Simulation summary

Task: estimate the RPBE//rev-vdW-DF2 result for CH2NH2_ads → CHNH2_ads + H_ads on silicon-terminated tetragonal WSi2(112) (remark: not checked against measurements; the surface itself rearranges).
Answer: reaction energy (each species adsorbed separately) 0.34 eV

Task: estimate the HSE06 on r²SCAN geometries result for an O atom (bonded to 1 Ga and 2 Zn; 3.02 Å from the defect) at an O vacancy holding one H (charge +1; as H on metal; the missing O was bonded to 2 Ga and 2 Zn; nearest metals Ga at 1.9 Å, Zn at 2.1 Å, Zn at 2.5 Å, Ga at 3.0 Å and Zn at 3.1 Å) in amorphous In-Ga-Zn oxide (In:Ga:Zn = 1:3:6) (remark: such values missed their lab check; a learned potential made the glass).
Answer: quadrupole coupling C_Q of ¹⁷O 5.74 MHz

Task: estimate the ωB97X-D3(BJ) result for gaseous SeO (name: selenium monoxide).
Answer: Hirshfeld charge on the Se atom 0.24 e, Hirshfeld charge on the O atom -0.24 e, Hirshfeld spin population on the Se atom 1.29 and Hirshfeld spin population on the O atom 0.71

Task: estimate the r²SCAN+rVV10//rev-vdW-DF2 result for dissociation of adsorbed CHOH into HCO* and H* on Al-terminated Al3Ti(110) (remark: not checked against measurements).
Answer: reaction energy (each species adsorbed separately) -0.62 eV

Task: estimate the transition-state theory on rev-vdW-DF2//r²SCAN+rVV10 result for the reaction O-[C3H9Si]* + Hf(NMe2)4 → O-Hf(NMe2)3* + [C3H9Si]NMe2 (Hf(NMe2)4 = tetrakis(dimethylamido)hafnium) at a full inhibitor layer of (dimethylamino)trimethylsilane (bound by SiMe3(NMe2) + H* → SiC3H9* + C2H7N; 2.7 per nm²) on non-crystalline Al2O3 with 7.2 surface OH groups per square nanometer (1.11 nm² periodic slab, gas held at 10 Pa) (remark: not checked against measurements; from a constrained structure, not a true saddle; one patch of a glass that a learned potential made; the slab has a lower form; the true top may be higher; with estimated vibrations).
Answer: log10 of the net rate per site in s⁻¹, ignoring competing reactions (150 °C) -26.3, log10 of the net rate per site in s⁻¹, ignoring competing reactions (250 °C) -22.3 and log10 of the net rate per site in s⁻¹, ignoring competing reactions (350 °C) -19.6

Task: estimate the PBEsol on r²SCAN geometries result for Co migration by the vacancy mechanism in TiAlN2 (space group I41/amd) (an ordered alloy, on N's site, paired with a vacancy of N) (remark: the same calculation in r2SCAN missed its lab check; a lower path may be missing; diffusion in real samples may be far faster).
Answer: activation energy of diffusion with equilibrium vacancies (against N2) 6.16 eV

Q: What does PBEsol on r²SCAN geometries give for Pd-site Pb in amorphous Pd78Cu6Si16 (avg. over sites) (remark: the same calculation in r2SCAN missed its lab check; a learned potential made the glass; only 1 site gave a value; sites were chosen for an easy hop of the host's atom)?
A: The activation energy of the vacancy hop relative to Pd's own (barrier difference less binding) is -0.26 eV.

Q: What does r²SCAN+rVV10//rev-vdW-DF2 give for the reaction SiCl3I* → SiCl2I* + Cl* on Ni-terminated δ-Ni2Si(100) (axes b < a < c) (remark: the same calculation in rev-vdW-DF2 missed its lab check; the saddle is mainly another motion than the bond's breaking)?
A: The activation barrier from the adsorbed reactant is 0.36 eV and the energy of the transition state relative to the gas-phase reactant is -1.14 eV.

Q: What does one-shot HSE06 on r²SCAN+rVV10 orbitals and geometries give for a cubic-derived (Fm-3m) HfO2 (111) film with 5 layers of metal ions and vacuum on both sides (at -3% biaxial strain, bare, held to its symmetry) (remark: this method missed its lab check; keeps its phase only while its symmetry is held; the k-mesh can miss a band edge)?
A: The ionisation energy (from the bulk band edge, mean of both faces) is 8.17 eV.

Q: What does ωB97X-D3(BJ) give for gaseous ZnEt(nBu)⁺ (doublet, cation of: butyl(ethyl)zinc)?
A: The zero-point energy is 5.027 eV.

Task: estimate the DD-RSH-CAM result for a zirconium dopant on a boron site (Zr_B) in c-BAs (remark: a further charge may be stable; this method missed its lab check).
Answer: highest stable charge 1 e and lowest stable charge 0.00 e

Q: What does optB88-vdW//rev-vdW-DF2 give for the reaction CH3CH(CH)NC(CH3)N* + O* → CH3CH(C)NC(CH3)N* + OH* on Co(0001) (remark: the same calculation in rev-vdW-DF2 missed its lab check)?
A: The activation barrier from the separately adsorbed reactants is 1.43 eV.

Task: estimate the DFT-r2SCAN result for Ru on Mo's site in MoSi2 (space group I4/mmm) (remark: not checked against measurements; may not be converged with the cell's size).
Answer: solution energy (against bulk Ru and bulk Mo) 0.54 eV

Task: estimate the r²SCAN + SOC result for D024 Pd3Ti (space group P6_3/mmc) (r2SCAN-optimized geometry).
Answer: product ρλ of resistivity and mean free path (constant mean free path, along a) 46.3 ×10⁻¹⁶ Ω m², product ρλ of resistivity and mean free path (constant mean free path, along c) 27.9 ×10⁻¹⁶ Ω m² and product ρλ of resistivity and mean free path (constant mean free path, from the conductivity's mean over directions) 38.0 ×10⁻¹⁶ Ω m²

Task: estimate the CCSD(T)//ωB97X-D3(BJ) result for the dissociative attachment process e + MoSF → F + MoS⁻ in the gas phase (remark: not checked against measurements; some of this molecule's thresholds have a large triples correction).
Answer: thermochemical threshold energy at 0 K 4.19 eV

Task: estimate the PBEsol on r²SCAN geometries result for an extra Ga atom in hydrogenated amorphous silicon nitride (SiN:H) with 20% H (mean over cells' lowest sites) (remark: not checked against measurements; the glass is a bond-switching model; the guest binds to a flaw of the glass in some cells).
Answer: transition level above valence band (+3/+1) 0.21 eV and transition level above valence band (+1/0) 2.38 eV

Q: What does ωB97M-V//ωB97X-D3(BJ) give for gaseous Ir(dmae)2⁺ (cation of: bis(2-dimethylaminoethoxo)iridium)?
A: The ground-state spin multiplicity is 1.

Task: estimate the r²SCAN-D4//ωB97X-D3(BJ) result for gaseous C2H3Cl (name: chloroethylene) (remark: not checked against measurements; not a one-electron transition, so may not be a spectrum's first strong band; the ion is at best metastable).
Answer: anion vertical detachment energy (the anion is in loosely held pieces) 3.53 eV

Task: estimate the transition-state theory on r²SCAN+rVV10 result for the reaction C2H3O2* + H2 → AcOH + H* at a full inhibitor layer of acetic acid (bound by AcOH + OH* → C2H3O2* + H2O; 3.4 per nm²) on non-crystalline SiO2 with 4.1 surface OH groups per square nanometer (1.45 nm² periodic slab, gas held at 10 Pa) (remark: this method missed its lab check on layers' densities and losses; one patch of a glass that a learned potential made; the slab has a lower form).
Answer: log10 of the rate constant of desorption of the gaseous product in s⁻¹ (250 °C) 12.5 and log10 of the reaction probability per collision (250 °C) -19.0

Q: What does HSE06 ΔSCF on r²SCAN+rVV10 geometries give for bare Si(111), with adatoms and rest atoms (2×2) (remark: the real surface's full reconstruction is left out)?
A: The core-level Si 2p3/2 binding energy (interior line, about 4 Å deep, from the vacuum level, calibrated to one measured line) is 104.10 eV.

Q: What does PBEsol on r²SCAN geometries give for vacancy-mediated manganese diffusion in Ni-Al compound NiAl (space group Pm-3m) (on the Al sublattice, in a pair with one Al vacancy) (remark: the same calculation in r2SCAN missed its lab check)?
A: The activation energy of diffusion at a fixed vacancy concentration is 2.30 eV.

Task: estimate the r²SCAN-D4//ωB97X-D3(BJ) result for the reaction RuO2H(g) + e⁻ → Ru(O)H(g) + O⁻(g) (remark: not checked against measurements).
Answer: thermochemical threshold energy at 0 K 3.92 eV

Q: What does ωB97M-V//ωB97X-D3(BJ) give for gaseous Sn(O)H⁺ (rearranged, cation of: hydridooxotin)?
A: The ground-state spin multiplicity is 1.

Q: What does DFT-r2SCAN give for a Ga atom (with a share of the trapped electrons; neighbours O at 1.90, 1.92 and 1.94 Å; nearest metal Zn at 2.59 Å; 3.98 Å from the defect) at an O vacancy holding one H (charge -1; as H on metal; the missing O was bonded to 1 In, 2 Ga and 1 Zn; nearest metals Ga at 1.8 Å, Ga at 2.1 Å, In at 2.3 Å, Zn at 2.4 Å and In at 3.7 Å) in amorphous InGaZnO4 (a-InGaZnO4) (remark: such values missed their lab check; a learned potential made the glass; metals trap two of the electrons, and in HSE06 such forms are almost never as stable as charge +1)?
A: The quadrupole coupling C_Q of ⁷¹Ga is 10.5 MHz and the field-gradient asymmetry η is 0.34.

Q: What does detailed balance with unit sticking on optB88-vdW//rev-vdW-DF2 give for MoH2Cp2 adsorbed on Si-terminated Mo3Si(110) (remark: the same calculation in rev-vdW-DF2 missed its lab check on binding energies)?
A: The log10 of the desorption rate constant in s⁻¹ (200 °C) is 2.3, the log10 of the desorption rate constant in s⁻¹ (300 °C) is 5.0 and the log10 of the desorption rate constant in s⁻¹ (400 °C) is 6.9.

Q: What does r²SCAN+rVV10 give for interstitial Ni in In3AlAs4 (space group P-43m) (an ordered alloy)?
A: The Bader charge of the Ni atom (defect charge +1) is 0.09 e and the Bader charge of the Ni atom (defect charge 0) is -0.16 e.

Q: What does B3LYP-D4/C-PCM with 12 explicit outer waters give for [Cu(C2H4NO2)(OH)]⁻ dissolved in water (linear, singlet, ligand bound by 1 amine N; ligand, in any protonation state: glycinate)?
A: The mean bond length from Cu to the ligand's amine N is 1.942 Å, the mean bond length from Cu to hydroxide is 1.876 Å, the number of hydrogen bonds donated to the outer waters is 1 and the number of hydrogen bonds accepted from the outer waters is 6.

Task: estimate the DFT-PBEsol result for TiO2:Ge (rutile, 1 Ge_Ti in 8 f.u.) (P1 structure, (101) film constrained to the SnO2 lattice, directions refer to the ideal rutile unit cell) (remark: not checked against measurements; undoped rutile TiO2 comes out much too soft; includes local shifts around the defects).
Answer: mean polar displacement of Ti along a 0.076 Å, mean polar displacement of Ti along b 0.078 Å and mean polar displacement of Ti along c 0.042 Å

Q: What does DFT-HSE06 give for the Zr-Ir compound ZrIr (space group Cmcm) (remark: not checked against measurements)?
A: The ballistic conductance per area (across the (001) plane) is 0.328 ×10¹⁵ S/m², the ballistic conductance per area (across the (100) plane) is 0.588 ×10¹⁵ S/m², the ballistic conductance per area (across the (010) plane) is 0.175 ×10¹⁵ S/m², the ballistic conductance per area (across the (110) plane) is 0.581 ×10¹⁵ S/m², the ballistic conductance per area (across the (101) plane) is 0.525 ×10¹⁵ S/m² and the ballistic conductance per area (across the (011) plane) is 0.322 ×10¹⁵ S/m².

Task: estimate the transition-state theory on r²SCAN+rVV10 result for the reaction benzotriazole → C6H4N3* + H* (by C-H scission) on bare Mo(110) (1.12 nm² cell, gas at 10 Pa) (remark: this method missed its lab check on sticking probabilities; assumes that the H is carried off; with estimated vibrations).
Answer: log10 of the net rate per site in s⁻¹, ignoring competing reactions (150 °C) 4.3, log10 of the net rate per site in s⁻¹, ignoring competing reactions (250 °C) 4.3, log10 of the net rate per site in s⁻¹, ignoring competing reactions (350 °C) 4.3 and log10 of the net rate per site in s⁻¹, ignoring competing reactions (450 °C) 4.3

Q: What does BEEF-vdW on rescaled rev-vdW-DF2 geometries give for Ir in place of one Cu atom 2.1 Å below the Cu(111) surface (remark: the same calculation in rev-vdW-DF2 missed its lab check on pure metals)?
A: The substitution energy (Ir taken from solid Ir, Cu returned to solid Cu) is 0.38 eV and the segregation energy (from the like site 4.1 Å deep, negative if this site is favored) is 0.19 eV.

Q: What does harmonic transition-state theory on r²SCAN+rVV10//rev-vdW-DF2 give for Si3H8* → SiH3SiH2SiH2* + H* on Si-terminated TiSi(210) (b < c < a) (remark: the same calculation in rev-vdW-DF2 missed its lab check on barriers; an adsorbate has partly split; it probably has a faster way to split)?
A: The log10 of the forward rate constant in s⁻¹ (200 °C) is 11.5, the log10 of the forward rate constant in s⁻¹ (300 °C) is 11.7, the log10 of the forward rate constant in s⁻¹ (400 °C) is 11.9 and the log10 of the backward rate constant in s⁻¹ (300 °C, per site at unit coverages) is 8.7.